Calculated properties

Crystal, System, Theory, Remark, Result
clean (0001)-oriented α-Al2O3 surface, "C atom (in C2H5; bonded to 2 H and C, and to Al of the surface) of reacted ZnEt2 (split into C2H5Zn (on O) and C2H5 (on Al)), surface coverage 0.73 nm⁻²", r2SCAN ΔSCF on r2SCAN+rVV10 geometries, "its lab check passed, but had no case like this; other products may be lower", "C 1s BE (vs. E_vac of the adsorbate-free surface, one-point calibration to experiment) 287.74 eV"
"Ru(0001), with a quarter layer of O in hcp hollows (2×2)", "C atom (bonded to 3 H and C) of intact adsorbed HexSH, coverage 0.99 per nm²", RPBE ΔSCF on r2SCAN+rVV10 geometries, "its lab check passed, but had no case like this", C 1s core-electron binding energy (CEBE) from EF on a scale anchored to one measured line 284.21 eV
clean NiAl(110) surface, "C atom (bonded to H and 2 C; one of 5 alike) of intact adsorbed aniline, surface coverage 1.08 nm⁻²", r2SCAN ΔSCF on r2SCAN+rVV10 geometries, "its lab check passed, but had no case like this", C 1s core-electron binding energy (CEBE) from EF on a scale anchored to one measured line 284.69 eV
"CoSi2(111) (bare, Si-Co-Si termination)", "C atom (bonded to H and 2 C; one of 2 alike) of intact adsorbed pyrrole, surface coverage 0.91 nm⁻²", r2SCAN ΔSCF on r2SCAN+rVV10 geometries, "its lab check passed, but had no case like this", C 1s core-electron binding energy (CEBE) from EF on a scale anchored to one measured line 284.45 eV
amorphous InGaZnO4 surface with OH at an areal density of 6.9 nm⁻², "C atom (in a molecule with no bond to the surface; bonded to 3 H and Si; one of 6 alike) of intact adsorbed SiMe3(NHSiMe3), surface coverage 0.86 nm⁻²", r2SCAN ΔSCF on r2SCAN+rVV10 geometries, "its lab check passed, but had no case like this; one small patch, and a learned potential made the glass; the surface is metastable, as it has a lower form", "C 1s BE (vs. E_vac of the adsorbate-free surface, one-point calibration to experiment) 289.27 eV"
0.25 ML O(fcc)/Ir(111)-(2×2), "C atom (bonded to 2 C and 2 Co) of intact adsorbed dicobalt hexacarbonyl tert-butylacetylene, surface coverage 0.98 nm⁻²", RPBE ΔSCF on r2SCAN+rVV10 geometries, "its lab check passed, but had no case like this; at best metastable, as a reacted form is lower", C 1s core-electron binding energy (CEBE) from EF on a scale anchored to one measured line 284.02 eV
NH2/NH-terminated β-Si3N4(0001) with 6.0 NH2 nm⁻² and 6.0 NH nm⁻², "C atom (bonded to 2 H, C and Ga; one of 3 alike) of intact adsorbed GaEt3, surface coverage 0.67 nm⁻²", HSE06 ΔSCF on r2SCAN+rVV10 geometries, "its lab check passed, but had no case like this", "C 1s BE (vs. E_vac of the adsorbate-free surface, one-point calibration to experiment) 287.31 eV"
α-quartz SiO2(0001) with a geminal silanol density of 9.7 nm⁻², "C atom (in C12H31N4W; bonded to 3 H and N; C-N 1.45 Å; one of 2 alike) of reacted W(NtBu)2(NMe2)2 (turned into C12H31N4W (with H from the slab, on O)), surface coverage 0.70 nm⁻²", r2SCAN ΔSCF on r2SCAN+rVV10 geometries, "its lab check passed, but had no case like this; other products may be lower", "C 1s BE (vs. E_vac of the adsorbate-free surface, one-point calibration to experiment) 290.58 eV"
"gaseous bis(N,N'-diisopropylacetamidinato)magnesium (Mg(iPr-amd)2)", "C atom (bonded to H, N and 2 C; one of 4 alike), in the isolated-molecule limit", PBEsol ΔSCF on r2SCAN+rVV10 geometries, "its lab check passed, but lacked some of these elements", C 1s core-electron binding energy (CEBE) relative to vacuum after calibration to a single measured line 290.96 eV; shift in C 1s core ionisation energy relative to carbon attached to 4 H in CH4 gas 0.12 eV
adsorbate-free Mo (110) facet, "C atom (bonded to 3 H and O) of intact adsorbed SiMe3(OMe), surface coverage 0.89 nm⁻²", r2SCAN ΔSCF on r2SCAN+rVV10 geometries, "its lab check passed, but had no case like this", C 1s core-electron binding energy (CEBE) from EF on a scale anchored to one measured line 286.57 eV
"hydroxylated monoclinic HfO2(-111), with 2.3 terminal OH and 2.3 bridging OH per nm²", "C atom (in C2H3O2; bonded to 2 O and C) of reacted acetic acid (split into C2H3O2 (on Hf) and H (on O)), coverage 0.76 per nm²", HSE06 ΔSCF on r2SCAN+rVV10 geometries, "its lab check passed, but had no case like this; other products may be lower; less sure, as electrons probably drifted into a level that the hole pulls down", "C 1s BE (vs. E_vac of the adsorbate-free surface, one-point calibration to experiment) 294.27 eV"
TiN(111) with a mixed O/OH termination (O:OH = 2:1) filling all sites of the next N layer, "C atom (in C3H9Si; bonded to 3 H and Si; one of 3 alike) of the adsorbed product of the step O-H* + SiMe3(NMe2) → O-SiMe3* + HNMe2, surface coverage 1.08 nm⁻²", PBEsol ΔSCF on r2SCAN+rVV10 geometries, "its lab check passed, but had no case like this; an idealized termination; the product may have lower forms; the hole is probably overscreened in this small cell", C 1s core-electron binding energy (CEBE) from EF on a scale anchored to one measured line 284.43 eV
Si0.5Ge0.5(100)(2×1) surface with one hydrogen atom bonded to each end of every dimer, "C atom (in C2H5O2; bonded to H, 2 O and C) of reacted acetic acid (turned into C2H5O2 (with H from the slab, on Si)), surface coverage 0.82 nm⁻²", r2SCAN ΔSCF on r2SCAN+rVV10 geometries, one random arrangement of the alloy; other products may be lower, "C 1s BE (vs. E_vac of the adsorbate-free surface, one-point calibration to experiment) 292.58 eV"
clean AlN(10-10) surface, "C atom (in C4H12NSi; bonded to 3 H and Si; one of 2 alike) of reacted SiMe2(NMe2)2 (split into C4H12NSi (on Al and N) and C2H6N (on Al)), surface coverage 1.08 nm⁻²", HSE06 ΔSCF on r2SCAN+rVV10 geometries, "its lab check passed, but had no case like this; other products may be lower", "C 1s BE (vs. E_vac of the adsorbate-free surface, one-point calibration to experiment) 289.03 eV"
adsorbate-free W (110) facet, "C atom (in C2H5; bonded to 2 H and C, and to 3 W of the surface) of reacted ZnEt2 (split into C2H5Zn (on W) and C2H5 (on W)), surface coverage 0.88 nm⁻²", PBEsol ΔSCF on r2SCAN+rVV10 geometries, "its lab check passed, but had no case like this; other products may be lower", C 1s core-electron binding energy (CEBE) from EF on a scale anchored to one measured line 284.94 eV
clean RuAl(110) surface, "C atom (in CF; bonded to F, and to Ru of the surface) of reacted CF3 (split into CF (on Ru) and 2 × F (on Al and Ru)), surface coverage 1.00 nm⁻²", PBEsol ΔSCF on r2SCAN+rVV10 geometries, "its lab check passed, but had no case like this; other products may be lower", C 1s core-electron binding energy (CEBE) from EF on a scale anchored to one measured line 286.06 eV